Calculated properties

| Compound | Symmetry | Case | Functional | Remark | Result |
|---|---|---|---|---|---|
| ordered Mg₀.₇₅Cd₀.₂₅Te | P4̄3m, cubic | Au_Cd, ordered alloy, chemical potentials referenced to the elemental phases | rev-vdW-DF2 with HSE06 band edges | not checked against measurements | formation energy with Fermi level in mid gap 1.50 eV; most stable charge with Fermi level in mid gap -1 e |
| fcc Ir(111) / Ir2Si-terminated MnP-type IrSi(101) junction | - | lowest layer listed first, 12 and 3 surface cells matched, strain within 1.8%, close-packed rows parallel | r2SCAN meta-GGA | an idealized interface | interlayer spacing (between the lower Ir and the upper IrSi) 2.41 Å; shortest Ir-Si distance (between the lower Ir and the upper IrSi) 2.40 Å; shortest Ir-Ir distance (between the lower Ir and the upper IrSi) 2.50 Å |
| Cu(P(CH3)3)Cp adsorbed on Al-terminated θ-CuAl2(001) precovered with 21.9 Cu per nm² | - | 1.83 nm² surface supercell | rev-vdW-DF2 | the layer has a lower arrangement that the search missed; the layer is metastable | shortest bond from adsorbate Cu to surface Cu 2.42 Å; shortest bond from adsorbate C to surface Cu 2.16 Å; Cu-P bond length within the adsorbate 2.27 Å; longest C-P bond length within the adsorbate 1.84 Å; longest C-C bond length within the adsorbate 1.44 Å; Cu-C bond length within the adsorbate 2.32 Å |
| baddeleyite-type HfO₂ | - | Hᵢ–S_O, 3-coordinate O site, mean O–Hf bond length 2.08 Å, spin-only moments 0 μB (charge +3) and 1 μB (charge +2) | r2SCAN meta-GGA | it has rearranged away from the named sites; one charge is never the lowest (negative U); such values missed their lab check | emission width at 0 K (electron capture at charge +3) 0.59 eV |
| In-Ga-O in the amorphous phase (In:Ga at. ratio 3:1) | - | O atom (bonded to 4 In; 3.31 Å from the defect) at interstitial H (charge -1; as a hydroxyl; nearest metals Ga at 2.3 Å, Ga at 2.4 Å, In at 2.8 Å, In at 3.0 Å and In at 3.1 Å) | HSE06 on r2SCAN geometries | such values missed their lab check; a learned potential made the glass; it may ionize in a larger cell; metals trap two of the electrons, and in HSE06 such forms are almost never as stable as charge +1 | quadrupole coupling C_Q of ¹⁷O -2.31 MHz |
| Ga-Zn-O in the amorphous phase (Ga:Zn at. ratio 1:5) | - | Zn atom (bonded to 4 O; 2.63 Å from the defect) at an O vacancy with one H 2.3 Å away (charge -1; as H on metal; the missing O was bonded to 1 Ga and 3 Zn; the metals nearest to the vacant site are Zn at 1.3 Å, Ga at 1.5 Å, Zn at 2.0 Å, Zn at 2.4 Å and Zn at 3.5 Å) | HSE06 on r2SCAN geometries | such values missed their lab check; a learned potential made the glass; metals trap two of the electrons, and in HSE06 such forms are almost never as stable as charge +1; the sign means little, as η is near 1 | quadrupole coupling C_Q of ⁶⁷Zn -17.6 MHz |
| bare Mo(110) | - | C atom (bonded to 3 H and O; one of 3 alike) of intact adsorbed SiPh(OMe)3, coverage 0.65 per nm² | r2SCAN ΔSCF on r2SCAN+rVV10 geometries | its lab check passed, but had no case like this | core-level C 1s binding energy (from the Fermi level, calibrated to one measured line) 286.73 eV |
| Ga-Zn-O in the amorphous phase (Ga:Zn at. ratio 5:1) | - | Ga atom (bonded to 5 O at 1.87 to 2.07 Å), pristine, quenched model 5 | LAK on r2SCAN geometries | such values missed their lab check; a learned potential made the glass | quadrupole coupling C_Q of ⁷¹Ga -11.5 MHz |